compound & symmetry & functional & remark & energy relative to the composition-weighted average of PtGa$_{4}$ and AgGa$_{4}$ in their Ccce forms [meV/atom] \\
\hline
AgPtGa$_{8}$ & C222, orthorhombic & PET-OMat-S (machine-learned potential) & doubtful: the cell and its end members may not have kept one structure & 3.072 \\